Calculated properties

compound & space group & case & functional & remark & result \\
\hline
reaction Al(N(CH3)2)3* → Al(N(CH3)2)2* + N(CH3)2* on Al/Rh-terminated RhAl(110) precovered with 12.4 F per nm² & - & cell cross-section 1.77 nm^2 & r2SCAN+rVV10//rev-vdW-DF2 & the same calculation in rev-vdW-DF2 missed its lab check on clean surfaces' barriers; the surface itself rearranges; the layer rearranges into a higher form than its reference, and a lower one may exist; an adsorbed state may be short-lived; the layer has a lower arrangement that the search missed; the layer rearranges into a lower form than its reference; may include a further rebuilding of the surface & reaction barrier measured from the adsorbed reactant 0.37 eV \\
clean copper (111) surface & - & reaction H2 → H* + H* (dissociative adsorption), periodic surface cell, 0.88 nm² & RPBE//r2SCAN+rVV10 & r2SCAN+rVV10 missed its lab check on barriers & Ea from the adsorbed state 0.76 eV; ΔETS with reactants at infinite separation as reference 0.79 eV; activation energy for the back reaction 0.59 eV; overall barrier height, largest energy difference between any state and a later, higher one 0.79 eV \\
bare W(110) & - & reaction Al(iBu)3 → C12H26Al* + H* (by C-H scission; Al(iBu)3 = triisobutylaluminium), 1.48 nm² cell, gas at 10 Pa & transition-state theory on r2SCAN+rVV10 & this method missed its lab check on sticking probabilities; with estimated vibrations & log10 of the net turnover frequency in s⁻¹ at 150 °C, neglecting competing reactions 4.3; log10 of the net turnover frequency in s⁻¹ at 250 °C, neglecting competing reactions 4.2; log10 of the net turnover frequency in s⁻¹ at 350 °C, neglecting competing reactions 4.2; log10 of the net turnover frequency in s⁻¹ at 450 °C, neglecting competing reactions 4.1 \\
surface reaction CH3C(CH)C(CH2)CH3* + O* ⟶ CH3C(C)C(CH2)CH3* + OH* on the Ru(0001) slab & - & - & optB88-vdW//rev-vdW-DF2 & the same calculation in rev-vdW-DF2 missed its lab check & transition-state energy relative to the separately adsorbed reactants 1.48 eV \\
ordered PbZr0.5Ti0.5O3 & R3m, no. 160 & P interstitial, chemical potentials referenced to the elemental phases & r2SCAN with HSE06 band edges & a lower state may be missing; an unsure finite-size correction; not checked against measurements & midgap formation energy 0.84 eV; thermodynamically stable charge state at EF = E_VBM + Eg/2 5 e \\
the gas-phase ligand exchange WF6 + SiH2Cl2 → WHF5 + SiHCl2F & - & - & transition-state theory with Eckart tunneling on PW6B95-D3(BJ)//ωB97X-D3(BJ) & not checked against measurements & log10 of the high-pressure-limit rate constant (cm³ molecule⁻¹ s⁻¹) at 100 °C -28.1; log10 of the high-pressure-limit rate constant (cm³ molecule⁻¹ s⁻¹) at 200 °C -25.3; log10 of the high-pressure-limit rate constant (cm³ molecule⁻¹ s⁻¹) at 300 °C -23.4; log10 of the high-pressure-limit rate constant (cm³ molecule⁻¹ s⁻¹) at 400 °C -22.1 \\
surface reaction cyclo[C(CCH)CCHCHCHCH](ads) → cyclo[C(C)CCHCHCHCH](ads) + CH(ads) on Mo(110) & - & - & RPBE//rev-vdW-DF2 & - & reaction barrier measured from the adsorbed reactant 1.15 eV \\
amorphous oxide of In and Ga in the atomic ratio 1:1 & - & O atom (bonded to 1 In and 2 Ga; 3.02 Å from the defect) at an O vacancy (charge 0; the missing O was bonded to 3 Ga; nearest metals Ga at 1.5 Å, Ga at 1.7 Å, Ga at 2.5 Å, In at 3.0 Å and Ga at 3.3 Å) & LAK on r2SCAN geometries & such values missed their lab check; a learned potential made the glass & C_Q(¹⁷O) 5.54 MHz \\
amorphous multicomponent oxide with In, Ga and Zn cations in a mole ratio of 1:1:2 & - & Ga atom (bonded to 4 O; 3.23 Å from the defect) at interstitial H (charge +1; as a hydroxyl; nearest metals In at 2.5 Å, Zn at 2.5 Å, In at 2.7 Å, In at 2.7 Å and Zn at 2.7 Å) & HSE06 on r2SCAN geometries & such values missed their lab check; a learned potential made the glass & quadrupole interaction constant C_Q of the ⁷¹Ga nucleus 10.0 MHz \\
initially bare Al(110), after adsorbing 2.2 H per nm² & - & reaction 1/2 H2(g) → H(surface), 0.90 nm² cell & rev-vdW-DF2//r2SCAN+rVV10 & r2SCAN+rVV10 missed its lab check & average reaction energy from zero to this coverage 0.07 eV; mean energy change of the reaction on going from 1.1 nm⁻² to this coverage 0.07 eV \\
amorphous InGaZnO4 generated with a cooling rate of 3 K/ps & - & Zn atom (bonded to 5 O; 3.83 Å from the defect) at an O vacancy holding two H (charge 0; as two H on metals; the missing O was bonded to 3 In and 1 Zn; nearest metals Zn at 1.9 Å, In at 2.2 Å, In at 2.2 Å, In at 2.3 Å and Ga at 3.1 Å) & LAK on r2SCAN geometries & such values missed their lab check; a learned potential made the glass & C_Q (e²qQ/h) of ⁶⁷Zn -24.2 MHz \\
pristine TiN(100) & - & ordered monolayer of the phosphonic acid C12H11O3P (R-PO(OH)2 → RPO3H* + ½ H2, R = biphenyl-4-yl), Γ = 4.48 molecules nm⁻², 2/cell & r2SCAN+rVV10 on rev-vdW-DF2 geometries & not checked against measurements & average reaction energy per adsorbate (uncoated surface and gas as reference, negative = favourable) -3.96 eV; bare-substrate work function 2.79 eV \\
amorphous multicomponent oxide with In, Ga and Zn cations in a mole ratio of 2:1:1 & - & O atom (bonded to 3 In and 1 Zn at 2.03 to 2.38 Å), pristine, quenched model 2 & HSE06 on r2SCAN geometries & such values missed their lab check; a learned potential made the glass & C_Q(¹⁷O) 2.06 MHz \\
S on O's site near the interface of amorphous Al2O3 on monolayer MoS2 & - & d = 1.0 Å from interface 1 into a-Al2O3, local coordination 3 × Al & HSE06+D3(BJ) & one site in one model; a metastable level; includes a wider rearrangement of the stack; not converged with the cell's size; this method missed its lab check & ε(+1/0) − E_VBM, a-Al2O3 1.07 eV; energy from the +1/0 transition level up to the amorphous Al2O3 CBM 4.37 eV \\
the aqueous cleavage of the Si-Si bond of SiH-Si at a corner of a ten-atom cage cut from silicon and capped with H, as on a (111) face (a cluster model of silicon) by HF & - & 3 further explicit waters, etchant at 1 mol/L, associative path & ωB97M-V/SMD//B3LYP-D4 & this method missed its lab check & reactant-complex free energy at 25 °C, referenced to the free reactants 28.1 kJ mol⁻¹; ΔG‡(TS1) relative to separated reactants (Si–F formation + 2 H transfers, 25 °C) 85.4 kJ mol⁻¹; relative Gibbs free energy of transition state 2 at 25 °C (Si–Si bond cleavage and H transfer, separated reactants taken as zero) 124.5 kJ mol⁻¹; product-complex free energy at 25 °C, referenced to the free reactants -17.0 kJ mol⁻¹ \\
the gas-phase dissociation MoO2(NH2) → MoO(NH2) + O & - & - & PBE0-D3(BJ)//ωB97X-D3(BJ) & not checked against measurements & BDE(0 K) 6.38 eV \\